Computed values

1. B$_{3}$NP$_{2}$ in P3m1, +0.75% uniaxial deformation along [11$\bar{2}$0]: GFN1-xTB (tight binding) (remark: doubtful: the gap is so narrow that the bands may be inverted) CBM effective mass 0.48 mₑ
2. ordered W$_{0.5}$Mo$_{0.5}$Te$_{2}$ in P$\bar{6}$m2, +4.5% equibiaxial strain in (0001), other strain components zero: WC CBM effective mass 0.69 mₑ
3. La$_{2}$GeBr$_{2}$ in R$\bar{3}$m: LDA (VWN) CBM effective mass 0.34 mₑ
4. C-type Lu$_{2}$Si$_{2}$O$_{7}$, +2% equibiaxial strain in (010), other strain components zero: DFT-PBEsol CBM effective mass 0.44 mₑ
5. Ti$_{2}$GeO$_{6}$ in C222: DFT-PBEsol (remark: doubtful) CBM effective mass 1.59 mₑ
6. Y$_{2}$ScInN$_{4}$ in I$\bar{4}$m2: DFT-PBEsol CBM effective mass 0.29 mₑ
7. GeSi$_{2}$O$_{6}$ in C2: PW91 CBM effective mass 0.57 mₑ
8. ilmenite CdSnO$_{3}$ in R$\bar{3}$, uniaxial ε_[0001] = +3%, ε$_{⊥}$ = 0: DFT (LDA) CBM effective mass 0.17 mₑ